r2SCAN ΔSCF run on amorphous InGaZnO4, nearest metal to an H on metal at an O vacancy holding one H (charge +1) (remark: not checked against measurements; a learned potential made the glass; some sites aren't minima in HSE06; some sites include a lasting rearrangement of the glass) finished: In 3d binding energy shift scatter (1σ, 9 sites where the selected atom is In) = 0.25 eV, Zn 2p binding energy shift scatter (1σ, 17 sites where the selected atom is Zn) = 0.35 eV